First-principles data

We ran PBEsol on ZnSiN₂ (space group #156) (uniaxial strain ∥ [0001]: +1%, transverse dimensions constant) and found that its average nearest-neighbor distance is 1.785 Å, its shortest Si–neighbor distance in the first coordination shell is 1.658 Å and its distance from silicon to the furthest atom in its first coordination sphere is 1.658 Å.
We ran PBEsol on Fe₃Co₂Cu₇ (space group #115) (cell parameters taken from Fe₃Co₂Ni₇) and found that its average nearest-neighbor distance is 2.432 Å and its Cu-site bond length averaged over the 12 nearest neighbours is 2.468 Å.
When TiMo (space group Pm-3m) (on the lattice of WMo) is calculated with PBE, the average nearest-neighbor distance is 2.748 Å and the Ti-site bond length averaged over the 8 nearest neighbours is 2.748 Å.
When KMgSb (space group P4/nmm) (-4.5% biaxial strain in the (110) plane, other dimensions held) is calculated with LDA, the average nearest-neighbor distance is 2.998 Å, the shortest Mg–neighbor distance in the first coordination shell is 2.828 Å and the distance from magnesium to the furthest atom in its first coordination sphere is 2.828 Å.
When a sheet of NbWSe4 (+1% biaxial strain in its plane) is calculated with PBEsol, the average nearest-neighbor distance is 2.543 Å, the vertical distance between the top and bottom atoms is 3.370 Å, the shortest W–neighbor distance in the first coordination shell is 2.529 Å and the distance from tungsten to the furthest atom in its first coordination sphere is 2.551 Å.
When ordered Hf₀.₅Zr₀.₅N (space group #187) (cell parameters taken from HfTiN₂) is calculated with PBEsol, the average nearest-neighbor distance is 2.185 Å and the Zr-site bond length averaged over the 6 nearest neighbours is 2.192 Å.
We ran PBE on ordered Ga₁.₅Al₀.₅O₃ (space group #146) (+3% biaxial strain in (0001), no Poisson relaxation) and found that its average nearest-neighbor distance is 1.971 Å, its shortest O–neighbor distance in the first coordination shell is 1.943 Å and its distance from oxygen to the furthest atom in its first coordination sphere is 2.168 Å.
When a 2D form of AsSbSeTe₂ is calculated with PBE, the average nearest-neighbor distance is 2.877 Å, the vertical distance between the top and bottom atoms is 7.068 Å, the unit-cell edge length a is 4.103 Å and the As-site bond length averaged over the 3 nearest neighbours is 2.702 Å.
When Ga2Al2SbAs3 (space group Fmm2) (+1.8% shear strain between [001] and [010]) is calculated with PBEsol, the average nearest-neighbor distance is 2.482 Å, the shortest Al–neighbor distance in the first coordination shell is 2.458 Å and the distance from aluminum to the furthest atom in its first coordination sphere is 2.624 Å.
We ran PBE+D3(BJ) on γ-InSe (space group R3m) (+1% biaxial strain in the (0001) plane, other dimensions held) and found that its average nearest-neighbor distance is 2.673 Å, its shortest In–neighbor distance in the first coordination shell is 2.673 Å and its distance from indium to the furthest atom in its first coordination sphere is 2.801 Å.
When Ti₂CN (space group #166) (+3% biaxial strain in (0001), no Poisson relaxation) is calculated with r2SCAN, the average nearest-neighbor distance is 2.182 Å, the shortest Ti–neighbor distance in the first coordination shell is 2.178 Å and the distance from titanium to the furthest atom in its first coordination sphere is 2.193 Å.
We ran PBE on CdSnSeTe (space group #156) (cell parameters taken from CdZnSeTe) and found that its average nearest-neighbor distance is 2.593 Å and its Sn-site bond length averaged over the 4 nearest neighbours is 2.717 Å.
When Y₂Li₂MgSn (space group #156) (cell parameters taken from Y₂Ag₂MgSn) is calculated with PBE, the average nearest-neighbor distance is 2.922 Å and the average first-shell bond length around the Li site is 3.063 Å.
We ran r2SCAN on Ti₈N₅ (space group #115) (+1.5% biaxial strain in (100), no Poisson relaxation) and found that its average nearest-neighbor distance is 2.067 Å, its shortest N–neighbor distance in the first coordination shell is 2.019 Å and its distance from nitrogen to the furthest atom in its first coordination sphere is 2.240 Å.
We ran PBEsol on Si₆C (space group #160) (uniaxial strain ∥ [11-20]: -2.25%, transverse dimensions constant) and found that its average nearest-neighbor distance is 2.140 Å, its shortest Si–neighbor distance in the first coordination shell is 1.905 Å and its distance from silicon to the furthest atom in its first coordination sphere is 2.332 Å.
We ran PBEsol on MnP-type CrP (space group Pnma) (+1.5% biaxial strain in the (001) plane, other dimensions held) and found that its average nearest-neighbor distance is 2.301 Å, its shortest P–neighbor distance in the first coordination shell is 2.301 Å and its distance from phosphorus to the furthest atom in its first coordination sphere is 2.611 Å.
When PtRuGeSi (space group #4) (cell parameters taken from PtNiGeSi) is calculated with PBE, the average nearest-neighbor distance is 2.410 Å and the Ru-site bond length averaged over the 12 nearest neighbours is 2.748 Å.
When Ba3CdP2O (space group P4/mmm) (on the lattice of Ba3ZnP2O) is calculated with PBE, the average nearest-neighbor distance is 2.523 Å and the Cd-site bond length averaged over the 2 nearest neighbours is 2.343 Å.
We ran PBEsol on Rb₃TaNb₂O₉ (space group #8) (cell parameters taken from K₃TaNb₂O₉) and found that its average nearest-neighbor distance is 2.097 Å and its Rb-site bond length averaged over the 12 nearest neighbours is 2.827 Å.
When a 2D form of Bi₂S₃ (-2% in-plane biaxial strain) is calculated with r2SCAN, the average nearest-neighbor distance is 2.617 Å, the vertical distance between the top and bottom atoms is 6.534 Å, the shortest Bi–neighbor distance in the first coordination shell is 2.597 Å and the distance from bismuth to the furthest atom in its first coordination sphere is 3.164 Å.
When ZnGaAlO4 (space group R3m) (+2.25% shear strain between [11-20] and [1-100]) is calculated with PBEsol, the average nearest-neighbor distance is 1.920 Å, the shortest Ga–neighbor distance in the first coordination shell is 1.804 Å and the distance from gallium to the furthest atom in its first coordination sphere is 2.051 Å.
When Hg4SSeTe2 (space group R3m) (on the lattice of Cd4SSeTe2) is calculated with PBEsol, the average nearest-neighbor distance is 2.657 Å and the Hg-site bond length averaged over the 4 nearest neighbours is 2.702 Å.
We ran PBEsol on YFe₂ (space group #227) (cell parameters taken from ZrFe₂) and found that its average nearest-neighbor distance is 2.593 Å and its Y-site bond length averaged over the 16 nearest neighbours is 2.907 Å.
When NiF₂ (space group #136) (cell parameters taken from MnF₂) is calculated with PBE, the average nearest-neighbor distance is 2.131 Å and the Ni-site bond length averaged over the 6 nearest neighbours is 2.145 Å.